DFT results

Calculations on Zn on Al's site in wurtzite AlN (P63mc) (charge 0, spin 1/2, about C3v symmetry, nucleus: Al with 4 N at 1.89 to 1.90 Å, 2.89 Å from the atom with the most spin) with DD-PBE0 on HSE06 geometries yield a quadrupole coupling eQVzz/h of ²⁷Al of 1.33 MHz and a net spin on the atom (in its Voronoi cell) of -0.003 electrons.